formula  case  theory  remark  O 1s binding energy relative to the average for oxygen in the defect-free film [eV]
InGaZnO4 (amorphous, quench rate = 3 K/ps)  O atom (neighbours In at 2.07 Å (which has 5 O), In at 2.11 Å (5 O), In at 2.15 Å (6 O); 2.51 Å from the defect) at an O vacancy holding one H (charge -1; as H on metal; the missing O was bonded to 1 In, 1 Ga and 2 Zn; nearest metals Ga at 1.7 Å, Zn at 1.9 Å, In at 2.4 Å, Zn at 2.5 Å and Ga at 3.5 Å)  HSE06 ΔSCF on r²SCAN geometries  not checked against measurements; a learned potential made the glass; it may ionize in a larger cell; metals trap two of the electrons, and in HSE06 such forms are almost never as stable as charge +1; without the cell's charged background, about 0.2 eV higher per unit of positive charge  -0.44